r2SCAN on r2SCAN+rVV10 geometries predicts that a C atom (in C10H24N3W; bonded to 3 H and C; one of 6 alike) of the adsorbed product of the step O-H* + W(NtBu)2(NMe2)2 → O-W(NtBu)2(NMe2)* + HNMe2 on hydroxylated α-Al2O3(0001), with 15.3 bridging OH per nm² (coverage 0.73 per nm²) (remark: the product may have lower forms) has a ground-state Bader charge of C of 0.03 e, a q_Bader(C) with the core hole (hole charge included) of -1.11 e, a Bader electrons gained by the adsorbate upon core-hole creation (overestimates the charge transfer) of 0.10 and a spread of initial-state C 1s binding-energy shifts over like sites (maximum minus minimum) of 0.42 eV. r2SCAN on r2SCAN+rVV10 geometries predicts that a C atom (bonded to 2 O and C) of intact adsorbed acetic acid on bare anatase TiO2(101) (coverage 0.86 per nm²) (remark: less sure, as electrons probably drifted into a level that the hole pulls down) has a q_Bader(C) with the core hole (hole charge included) of 0.50 e and a Bader electrons gained by the adsorbate upon core-hole creation (overestimates the charge transfer) of 0.24. r2SCAN on r2SCAN+rVV10 geometries predicts that a C atom (bonded to H and 2 C; one of 4 alike) of intact adsorbed HfCp(NMe2)3 on beta-Ga2O3 (010) (clean surface) (coverage 0.73 per nm²) (remark: the surface is metastable, as it has a lower form; partly dissociated, with a bond stretched by over 18%; a bond of the surface opens) has a ground-state Bader charge of C of -0.01 e, a q_Bader(C) with the core hole (hole charge included) of -1.24 e, a Bader electrons gained by the adsorbate upon core-hole creation (overestimates the charge transfer) of 0.21 and a spread of initial-state C 1s binding-energy shifts over like sites (maximum minus minimum) of 0.23 eV. r2SCAN on r2SCAN+rVV10 geometries predicts that a C atom (bonded to 3 H and Al; one of 2 alike) of intact adsorbed AlMe2(OiPr) on Al(111) (clean surface) (coverage 0.91 per nm²) has a ground-state Bader charge of C of -0.71 e, a q_Bader(C) with the core hole (hole charge included) of -1.38 e and a Bader electrons gained by the adsorbate upon core-hole creation (overestimates the charge transfer) of 0.60. r2SCAN on r2SCAN+rVV10 geometries predicts that a C atom (in a molecule with no bond to the surface; bonded to 3 H and Ga; C-Ga 1.92 Å) of intact adsorbed GaMe3 on beta-Si3N4 (10-10) (clean surface) (coverage 0.76 per nm²) (remark: partly dissociated, with a bond stretched by over 18%; at best metastable, as a reacted form is lower) has a ground-state Bader charge of C of -0.42 e. r2SCAN on r2SCAN+rVV10 geometries predicts that a C atom (in C5HF6O2; bonded to 3 F and C; one of 2 alike) of reacted hexafluoroacetylacetone (enol) (split into C5HF6O2 (on Ta) and H (on Ta)) on bare θ-TaN(0001), ending in Ta (coverage 1.12 per nm²) (remark: the surface is metastable, as it has a lower form; other products may be lower) has a ground-state Bader charge of C of 1.84 e, a q_Bader(C) with the core hole (hole charge included) of 0.81 e and a Bader electrons gained by the adsorbate upon core-hole creation (overestimates the charge transfer) of 0.63. r2SCAN on r2SCAN+rVV10 geometries predicts that a C atom (in C7H12NOZr; bonded to 3 H and N; one of 2 alike) of the adsorbed product of the step O-Zr(C5H5)(NMe2)2* + H2O → O-Zr(C5H5)(NMe2)(OH)* + HNMe2 (earlier: ZrCp(NMe2)3 binds at O-H and loses NMe2 as HNMe2) on a-InGaZnO4 functionalized with OH at 6.9 groups/nm² (coverage 0.86 per nm²) (remark: one small patch, and a learned potential made the glass; the surface is metastable, as it has a lower form; the product may have lower forms) has a ground-state Bader charge of C of 0.32 e, a q_Bader(C) with the core hole (hole charge included) of -0.78 e, a Bader electrons gained by the adsorbate upon core-hole creation (overestimates the charge transfer) of 0.15 and a spread of initial-state C 1s binding-energy shifts over like sites (maximum minus minimum) of 0.08 eV. r2SCAN on r2SCAN+rVV10 geometries gives a C atom (bonded to H, 2 C and O) of intact adsorbed AlMe2(OiPr) on dimerized Si(100) (2×1) with a monolayer of F, one on each dimer atom (coverage 0.85 per nm²) (remark: at best metastable, as a reacted form is lower; less sure, as electrons probably drifted into a level that the hole pulls down) a q_Bader(C) with the core hole (hole charge included) of -0.67 e and a Bader electrons gained by the adsorbate upon core-hole creation (overestimates the charge transfer) of 0.22. r2SCAN meta-GGA gives Be on Si's site next to interstitial O in 4H-SiC (P63mc) (4H polytype, charge -2, on the Si site with 4 C at 1.89 to 1.90 Å) an average Bader charge of 2 C atoms 3.2 Å from the defect center of -2.71 e, a Si Bader charge (one atom, 3.3 Å from the defect center) of 2.77 e and an average Bader charge of 2 Si atoms 3.5 Å from the defect center of 2.74 e. r2SCAN on r2SCAN+rVV10 geometries predicts that a C atom (bonded to H and 2 C; C-C 1.38 to 1.39 Å; one of 2 alike) of intact adsorbed pyridine on clean GaN(10-10) (coverage 1.01 per nm²) has a ground-state Bader charge of C of 0.05 e. r2SCAN on r2SCAN+rVV10 geometries gives a C atom (in CHO2; bonded to H and 2 O) of reacted HCOOH (split into CHO2 (on In) and H (on O)) on bare bixbyite In2O3(111) (coverage 0.56 per nm²) (remark: other products may be lower) a ground-state Bader charge of C of 1.67 e. r2SCAN on r2SCAN+rVV10 geometries predicts that a C atom (in a molecule with no bond to the surface; bonded to N and 2 C; C-N 1.38 Å, C-C 1.40 to 1.41 Å) of intact adsorbed benzotriazole on Ru(0001), with a full layer of H in fcc hollows (coverage 0.99 per nm²) has a ground-state Bader charge of C of 0.45 e. r2SCAN on r2SCAN+rVV10 geometries gives a C atom (in C2H5; bonded to 3 H and C) of reacted GaEt3 (split into C4H10ClGa (with Cl from the slab, on Cl) and C2H5 (on Ge)) on Cl:Si0.5Ge0.5(100)-(2×1) with both atoms of every dimer singly Cl-terminated (coverage 0.82 per nm²) (remark: one random arrangement of the alloy; other products may be lower) a ground-state Bader charge of C of -0.03 e, a q_Bader(C) with the core hole (hole charge included) of -1.12 e and a Bader electrons gained by the adsorbate upon core-hole creation (overestimates the charge transfer) of 0.25. r2SCAN on r2SCAN+rVV10 geometries predicts that a C atom (bonded to H and 2 C, and to Si of the surface; one of 2 alike) of intact adsorbed CoCp(CO)2 on pristine (010) facet of Pnma NiSi (smallest lattice constant b) (coverage 0.89 per nm²) (remark: the thin slab distorts; the surface is metastable, as it has a lower form; partly dissociated, with a bond stretched by over 18%) has a ground-state Bader charge of C of -0.58 e, a q_Bader(C) with the core hole (hole charge included) of -1.24 e, a Bader electrons gained by the adsorbate upon core-hole creation (overestimates the charge transfer) of 0.75 and a spread of initial-state C 1s binding-energy shifts over like sites (maximum minus minimum) of 0.21 eV. r2SCAN on r2SCAN+rVV10 geometries predicts that a C atom (in CH3; bonded to 3 H, and to 3 W of the surface) of the adsorbed product of the step InMe3 → InMe2* + Me* on W(110), with half a layer of O in threefold hollows (2×1) (coverage 0.88 per nm²) (remark: the product may have lower forms) has a ground-state Bader charge of C of -0.53 e, a q_Bader(C) with the core hole (hole charge included) of -1.26 e and a Bader electrons gained by the adsorbate upon core-hole creation (overestimates the charge transfer) of 0.59. r2SCAN on r2SCAN+rVV10 geometries predicts that a C atom (bonded to O and 2 C, and to O of the surface) of intact adsorbed acetone on bare monoclinic HfO2(-111) (coverage 0.76 per nm²) (remark: a bond of the surface opens) has a ground-state Bader charge of C of 1.06 e, a q_Bader(C) with the core hole (hole charge included) of -0.05 e and a Bader electrons gained by the adsorbate upon core-hole creation (overestimates the charge transfer) of 0.62. r2SCAN on r2SCAN+rVV10 geometries gives a C atom (bonded to 3 H and Si, and to Al of the surface) of intact adsorbed SiMe3(NMe2) on AlN(0001) surface with three F atoms per four surface Al atoms (coverage 1.00 per nm²) (remark: the slab has an unscreened polarization field; a bond of the surface opens) a ground-state Bader charge of C of -0.96 e, a q_Bader(C) with the core hole (hole charge included) of -1.55 e and a Bader electrons gained by the adsorbate upon core-hole creation (overestimates the charge transfer) of 0.15. r2SCAN on r2SCAN+rVV10 geometries gives a C atom (in C5H5Ru; bonded to H, 2 C and Ru; one of 5 alike) of the adsorbed product of the step RuCp2 → Ru(C5H5)* + C5H5* on Ta(110) (clean surface) (coverage 0.81 per nm²) (remark: the product may have lower forms) a ground-state Bader charge of C of -0.15 e, a q_Bader(C) with the core hole (hole charge included) of -1.25 e, a Bader electrons gained by the adsorbate upon core-hole creation (overestimates the charge transfer) of 0.79 and a spread of initial-state C 1s binding-energy shifts over like sites (maximum minus minimum) of 0.09 eV. r2SCAN on r2SCAN+rVV10 geometries gives a C atom (in C10H16, which has no bond to the surface; bonded to 3 C; one of 4 alike) of reacted Sr(C5Me5)2 (split into C10H15Sr (on O) and C10H16 (with H from the slab, with no bond to the surface)) on α-cristobalite SiO2(101) with 4.9 single silanols per nm² (coverage 0.61 per nm²) (remark: other products may be lower) a ground-state Bader charge of C of 0.04 e, a q_Bader(C) with the core hole (hole charge included) of -1.20 e, a Bader electrons gained by the adsorbate upon core-hole creation (overestimates the charge transfer) of 0.06 and a spread of initial-state C 1s binding-energy shifts over like sites (maximum minus minimum) of 0.29 eV. r2SCAN on r2SCAN+rVV10 geometries predicts that a C atom (bonded to 2 H and 2 C; one of 2 alike) of intact adsorbed BuOH on Co(0001) (clean surface) (coverage 1.19 per nm²) (remark: the hole is probably overscreened in this small cell) has a q_Bader(C) with the core hole (hole charge included) of -1.10 e and a Bader electrons gained by the adsorbate upon core-hole creation (overestimates the charge transfer) of 0.34. r2SCAN on r2SCAN+rVV10 geometries gives a C atom (in C6H18N3Ti; bonded to 2 H, N and C; one of 2 alike) of the adsorbed product of the step N-Ti(NEtMe)3* + NH3 → N-Ti(NH2)(NEtMe)2* + HNEtMe (earlier: Ti(NEtMe)4 binds at N-H and loses NEtMe as HNEtMe) on TiN(111), with a full layer of NH in the places of the next N (coverage 1.08 per nm²) (remark: an idealized termination; the product may have lower forms) a ground-state Bader charge of C of 0.38 e and a spread of initial-state C 1s binding-energy shifts over like sites (maximum minus minimum) of 0.15 eV. r2SCAN on r2SCAN+rVV10 geometries gives a C atom (bonded to 2 O and C) of intact adsorbed acetic acid on fluorinated wurtzite ZnO(10-10) with 11.9 F per nm² (coverage 0.75 per nm²) (remark: the surface is metastable, as it has a lower form) a ground-state Bader charge of C of 1.60 e. r2SCAN on r2SCAN+rVV10 geometries predicts that a C atom (in C5H5; bonded to H and 2 C, and to 2 Mo of the surface; one of 4 alike) of the adsorbed product of the step CoCp2 → Co(C5H5)* + C5H5* on Mo(110) (clean surface) (coverage 0.89 per nm²) (remark: the product may have lower forms) has a ground-state Bader charge of C of -0.32 e, a q_Bader(C) with the core hole (hole charge included) of -1.20 e, a Bader electrons gained by the adsorbate upon core-hole creation (overestimates the charge transfer) of 0.85 and a spread of initial-state C 1s binding-energy shifts over like sites (maximum minus minimum) of 0.23 eV. r2SCAN on r2SCAN+rVV10 geometries gives a C atom (bonded to 2 H, C and Al; one of 2 alike) of intact adsorbed AlEt3 on clean GaAs(110) (coverage 0.74 per nm²) (remark: partly dissociated, with a bond stretched by over 18%) a ground-state Bader charge of C of -0.66 e, a q_Bader(C) with the core hole (hole charge included) of -1.33 e and a Bader electrons gained by the adsorbate upon core-hole creation (overestimates the charge transfer) of 0.19. r2SCAN on r2SCAN+rVV10 geometries gives a C atom (bonded to 3 H and Al, and to Zr of the surface) of intact adsorbed AlMe2Cl on clean (-111) face of ZrO2 in the monoclinic phase (coverage 0.75 per nm²) a ground-state Bader charge of C of -0.76 e, a q_Bader(C) with the core hole (hole charge included) of -1.37 e and a Bader electrons gained by the adsorbate upon core-hole creation (overestimates the charge transfer) of 0.15. r2SCAN meta-GGA gives C bound to the V vacancy in V2N (P-31m, trigonal) (C next to 6 V, host N displaced off the lattice sites) a Bader charge on C of -1.78 e and a volume of the C atom's Bader basin of 10.3 Å³. r2SCAN on r2SCAN+rVV10 geometries gives a C atom (in CH3; bonded to 3 H, and to Pt of the surface) of the adsorbed product of the step GaMe3 → GaMe2* + Me* on Pt(111) (clean surface) (coverage 0.94 per nm²) (remark: the program warned about the relaxation's electronic state; the product may have lower forms) a ground-state Bader charge of C of -0.14 e, a q_Bader(C) with the core hole (hole charge included) of -1.05 e and a Bader electrons gained by the adsorbate upon core-hole creation (overestimates the charge transfer) of 0.78. r2SCAN on r2SCAN+rVV10 geometries gives a C atom (bonded to 3 H and N) of intact adsorbed MeNH2 on Ir(111), with a quarter layer of O in fcc hollows (2×2) (coverage 0.98 per nm²) a ground-state Bader charge of C of 0.31 e, a q_Bader(C) with the core hole (hole charge included) of -0.80 e and a Bader electrons gained by the adsorbate upon core-hole creation (overestimates the charge transfer) of 0.33. r2SCAN on r2SCAN+rVV10 geometries gives a C atom (bonded to 3 H and C; one of 2 alike) of intact adsorbed iPrOH on clean InP(110) (coverage 0.68 per nm²) a ground-state Bader charge of C of -0.03 e, a q_Bader(C) with the core hole (hole charge included) of -1.14 e, a Bader electrons gained by the adsorbate upon core-hole creation (overestimates the charge transfer) of 0.12 and a spread of initial-state C 1s binding-energy shifts over like sites (maximum minus minimum) of 0.05 eV. r2SCAN on r2SCAN+rVV10 geometries predicts that a C atom (bonded to 3 H and C; C-C 1.52 Å; one of 2 alike) of intact adsorbed Ti(OiPr)4 on Cu(111) (clean surface) (coverage 0.67 per nm²) has a ground-state Bader charge of C of 0.00 e. r2SCAN on r2SCAN+rVV10 geometries predicts that a C atom (in CH3O3S; bonded to 3 H and S) of reacted MeSO3H (split into CH3O3S (on Cu) and H (on O)) on clean Cu2O(111) (coverage 0.81 per nm²) (remark: another termination may be more stable; the surface is metastable, as it has a lower form; includes a rearrangement of the slab; other products may be lower; less sure, as electrons probably drifted into a level that the hole pulls down) has a q_Bader(C) with the core hole (hole charge included) of -1.17 e and a Bader electrons gained by the adsorbate upon core-hole creation (overestimates the charge transfer) of 0.16. r2SCAN on r2SCAN+rVV10 geometries gives a C atom (bonded to H, 2 C and Ni; one of 6 alike) of intact adsorbed NiCp2 on clean Si-Co-Si trilayer-terminated CoSi2(111) (coverage 0.91 per nm²) (remark: partly dissociated, with a bond stretched by over 18%) a ground-state Bader charge of C of -0.10 e, a q_Bader(C) with the core hole (hole charge included) of -1.26 e, a Bader electrons gained by the adsorbate upon core-hole creation (overestimates the charge transfer) of 0.73 and a spread of initial-state C 1s binding-energy shifts over like sites (maximum minus minimum) of 0.33 eV.